Computed values

Task: estimate the r²SCAN result for Mg4Cd2TeSe5 in P1 (+2% uniaxial strain along [001], other dimensions held).
Answer: lowest zone-centre optic mode frequency (negative when imaginary) 44.32 cm-1

Task: estimate the PBEsol result for RbK5P2 in P3m1.
Answer: lowest zone-centre optic mode frequency (negative when imaginary) 51.02 cm-1

Task: estimate the r²SCAN result for La3Ga2 in I4/mmm (-1.5% biaxial strain in the (001) plane).
Answer: lowest zone-centre optic mode frequency (negative when imaginary) 39.54 cm-1

Q: What does SevenNet-l3i5 (machine-learned potential) give for SnPbSi in P3m1 (remark: doubtful: it relaxed to a cell whose proportions differ from the given one's by over 8%)?
A: The lowest zone-centre optic mode frequency (negative when imaginary) is 22.70 cm-1.

Q: What does SevenNet-l3i5 (machine-learned potential) give for Sc2ZnGeO6 in R3?
A: The lowest zone-centre optic mode frequency (negative when imaginary) is 63.36 cm-1.

Task: estimate the PET-OMAD-S+D3(BJ) (machine-learned potential) result for Na3AsSe4 in I-43m.
Answer: lowest zone-centre optic mode frequency (negative when imaginary) 66.54 cm-1

Task: estimate the r²SCAN result for Ra2ZnF6 in P-3m1 (on the lattice of Ba2ZnF6).
Answer: lowest zone-centre optic mode frequency (negative when imaginary) 94.40 cm-1, average electronic part of the relative permittivity 2.683, orientationally averaged refractive index in the long-wavelength limit 1.638 and double refraction (ne − no) -0.008

Q: What does rVV10 give for ZrTiTe4 in P2/m?
A: The lowest zone-centre optic mode frequency (negative when imaginary) is 64.91 cm-1.

Task: estimate the rVV10 result for ZrPbPtS6 in P3m1 (on the lattice of ZrSnPtS6).
Answer: lowest zone-centre optic mode frequency (negative when imaginary) 21.60 cm-1

Task: estimate the PBEsol result for InScB2N4 in I-42m (on the lattice of InGaB2N4).
Answer: lowest zone-centre optic mode frequency (negative when imaginary) 225.9 cm-1, average electronic part of the relative permittivity 7.407, orientationally averaged refractive index in the long-wavelength limit 2.722 and double refraction (ne − no) 0.284

Task: estimate the MACE-MPA-0 (machine-learned potential) result for Sc3SnO in Pm-3m.
Answer: lowest zone-centre optic mode frequency (negative when imaginary) 154.0 cm-1

Q: What does MACE-MPA-0 (machine-learned potential) give for ZrFe4Au in F-43m (-1.5% biaxial strain in the (001) plane, other dimensions held)?
A: The lowest zone-centre optic mode frequency (negative when imaginary) is 101.0 cm-1.

Task: estimate the PBEsol result for TiPdS2 in R-3m.
Answer: lowest zone-centre optic mode frequency (negative when imaginary) 81.09 cm-1

Task: estimate the SevenNet-0 (machine-learned potential) result for Hf2CSe in P6_3/mmc.
Answer: lowest zone-centre optic mode frequency (negative when imaginary) 42.43 cm-1

Q: What does PET-MAD-S 1.6 (machine-learned potential) give for L12 TaIr3 in Pm-3m?
A: The lowest zone-centre optic mode frequency (negative when imaginary) is 134.4 cm-1.

Task: estimate the r2SCAN+D3(BJ) result for Ti3GeO8 in Pmmm.
Answer: lowest zone-centre optic mode frequency (negative when imaginary) -39.59 cm-1, average electronic part of the relative permittivity 6.192 and orientationally averaged refractive index in the long-wavelength limit 2.489

Task: estimate the PBEsol result for LaCeIr2Ga6 in Amm2 (+2% biaxial strain in the (001) plane, other dimensions held).
Answer: lowest zone-centre optic mode frequency (negative when imaginary) 43.37 cm-1

Q: What does PBEsol give for CaTl2Cl4 in C2/m?
A: The lowest zone-centre optic mode frequency (negative when imaginary) is 25.68 cm-1, the average electronic part of the relative permittivity is 3.760 and the orientationally averaged refractive index in the long-wavelength limit is 1.939.

Q: What does PBEsol give for YInGa2N4 in I-4 (-3.6% biaxial strain in the (001) plane)?
A: The lowest zone-centre optic mode frequency (negative when imaginary) is 134.1 cm-1, the average electronic part of the relative permittivity is 6.933, the orientationally averaged refractive index in the long-wavelength limit is 2.633 and the double refraction (ne − no) is -0.015.

Q: What does optB88-vdW give for In3GaSe2S2 in R3m?
A: The lowest zone-centre optic mode frequency (negative when imaginary) is 18.34 cm-1.

Q: What does r²SCAN give for Al3PAs2 in P3m1 (+2% uniaxial strain along [1-100])?
A: The lowest zone-centre optic mode frequency (negative when imaginary) is 72.63 cm-1, the directionally averaged lattice thermal conductivity κL at 300 K is 58.29 W/mK, the κL (⊥ c, 300 K) is 65.30 W/mK, the κL,c(300 K) is 44.27 W/mK and the mean κ_lat of the monoisotopic crystal at T = 300 K is 58.29 W/mK.

Q: What does PBEsol give for KNaCdSe2 in I-4m2 (on the lattice of KNaCdTe2)?
A: The lowest zone-centre optic mode frequency (negative when imaginary) is -42.08 cm-1.

Task: estimate the r²SCAN result for wurtzite MgSe in P6_3mc (-4.5% biaxial strain in the (10-10) plane, other dimensions held).
Answer: lowest zone-centre optic mode frequency (negative when imaginary) 49.93 cm-1

Task: estimate the PBE0+SOC result for Cd3Zn2S4Se in R3m.
Answer: lowest zone-centre optic mode frequency (negative when imaginary) 29.40 cm-1